Calculated properties

We ran DFT-PBE on SnGe in Imm2 (remark: doubtful: it relaxed to a cell whose proportions differ from the given one's by over 8%) and found that its average DOS within approximately ±0.4 eV of the Fermi level is 0.139 states/eV per atom.
We ran revPBE+D3(BJ) on the (1 0 0) face of GeSiO4 in P-42_1m (6.5 Å film) and found that its ionization potential is 8.36 eV.
When the (1 1 0) face of ZrTiN2 in P4/mmm (4.4 Å film) is calculated with DFT-PBE, the work function φ is 2.51 eV.
We ran DFT-PBE on the (11-20) face of Ba2PCl in R-3m (4.6 Å film) and found that its conduction band minimum below the vacuum level is 1.69 eV.
We ran revTPSS on HfZr2Ti2N5 in R-3m (remark: doubtful: it includes the strain energy of another functional's geometry) and found that its formation energy from the elements is -1.81 eV per atom.
When Cd2TeS in P-4m2 is calculated with RPBE+D3, the m_h* (harmonic average over directions) is 0.206 mₑ and the mixing energy relative to CdTe and CdS in the F-43m structure is 34.40 meV/atom.
When Ba2Sr2Mg2P3Cl3 in Cm is calculated with WC (remark: doubtful: it includes the strain energy of another functional's geometry), the formation energy from the elements is -1.38 eV per atom.
We ran PET-OMAD-S+D3(BJ) (machine-learned potential) on TaNb2P3 in C2 and found that its bulk elastic modulus is 201 GPa.
We ran DFT-PBEsol on the (1 0 0) face of Hf2Zr3N5 in C2/m (9.3 Å film) and found that its avg. NN distance r_NN is 2.134 Å, its slab thickness between the outermost nuclei is 7.884 Å and its smallest interatomic separation is 2.023 Å.
We ran HSE06@PBE on the (0 1 0) face of InGaAlAs3 in Imm2 (6.2 Å film) and found that its calculated E_g (direct) is 1.450 eV.
We ran PBE+D3(BJ) on a sheet of TiSnSe4 in C2/m (3 layers) and found that its work function φ is 5.70 eV.
We ran DFT-PBEsol on ScSi2NbTe8 in Cm and found that its avg. distance from Si to its 4 NNs is 2.643 Å.
When Ga4SbAs3 in P3m1 is calculated with DFT-PBEsol, the lattice constant a is 4.092 Å and the c-axis lattice parameter is 13.46 Å.
When the (1 0 0) face of CoNiSi4 in C2/m (6.2 Å film) is calculated with DFT-PBE (remark: doubtful), the average DOS within approximately ±0.2 eV of the Fermi level is 0.228 states/eV per atom.
We ran DFT-PBEsol on a neutral Se vacancy (site 4 of 4) in Cd3SSe2 in Cm (24-atom cell) and found that its calculated largest E_g near the Fermi energy is 1.191 eV and its calculated occupied-unoccupied gap is 1.191 eV.
We ran DFT (LDA) on Bi substituting for S (Bi_S) (next to 3 Ti) in TiSnS4 in P-3m1 (under -1.2% of biaxial strain in the (0001) plane, 1 in 16) (remark: doubtful) and found that its total spin magnetic moment of the cell is 0.218 Bohr magnetons and its maximum local spin moment is 0.051 Bohr magnetons.
We ran DFT-r2SCAN on a neutral Mg-on-Si antisite (Mg_Si) in magnesium metasilicate (MgSiO3) in R32 (40-atom cell) and found that its total spin magnetic moment of the cell is 2 Bohr magnetons and its maximum local spin moment is 0.297 Bohr magnetons.
When the (100) surface of rutile MoO2 in P42/mnm (7.0 Å film) is calculated with optB88-vdW (remark: doubtful: the run may have ended in a false, metastable or unconverged electronic or spin state), the average DOS within approximately ±0.2 eV of the Fermi level is 0.889 states/eV per atom, the electron spin polarization in an energy window around E_F is 7.72 % and the maximum local spin moment is 0.962 Bohr magnetons.
When P substituting for C in Ti2CO2 in I-4m2 (1 in 5) is calculated with PBE+D3(BJ), the lattice constant a is 3.302 Å, the c-axis lattice parameter is 11.49 Å, the average distance from the dopant site to its 4 nearest neighbors is 2.502 Å and the ΔV_atom/V_atom is -0.199 %.
We ran HSEsol on the (11-20) face of delafossite silver indium oxide in R-3m (9.8 Å film) and found that its calculated VBM–CBM gap is 1.66 eV. Experimentally, bulk AgInO2 (α, delafossite, R-3m) has a band gap of 1.92 eV.
We ran DFT-PBE on the (1 0 0) face of WIrO4 in Cmmm (13.2 Å film) and found that its average DOS within approximately ±0.2 eV of the Fermi level is 0.502 states/eV per atom.
We ran DFT-r2SCAN on the (0 0 1) face of nickel monosilicide (NiSi) in Pmmn (9.4 Å film) (remark: doubtful: it includes the strain energy of another functional's geometry) and found that its E_surf is 2.03 J/m^2.
We ran DFT (LDA) on a sheet of ZrSSe in Cm (2 layers) (remark: doubtful) and found that its conduction band minimum below the vacuum level is 5.66 eV.
We ran DFT-PBE on the (110) surface of Heusler LiAg2Sn in Fm-3m (9.3 Å film) and found that its work function φ is 4.08 eV.